Calculated properties

Formula  Case  Functional  Remark  Segregation energy from the sixth atomic layer to the fourth atomic layer (negative if favourable) [eV]
clean GaN(0001)-(2×2) with Ga adatoms  neutral As atom on N's site, lateral cell area of 1.05 nm²  r²SCAN+rVV10  this method missed its lab check; includes a rearrangement of the surface  -0.54